Li4AgBr5 in P3m1 by r²SCAN+rVV10 → n(Ag 4d) per atom summed over filled states 9.9, occupied Ag 4d band center relative to the valence band maximum -2.33 eV, n(Br 4p) per atom summed over filled states 5.7, occupied Br 4p band center relative to the valence band maximum -2.67 eV
Fe(H2PO4)2·2H2O in P21/c by r²SCAN+U+rVV10 → hydrostatic pressure coefficient of the energy gap -24.9 meV/GPa, calculated band gap volume deformation potential 1.11 eV, calculated dE_g^dir/d ln V 1.12 eV, normalized volume derivative of the magnetic moment, (V/M)(dM/dV) 0.00, bulk modulus (K) 44.8 GPa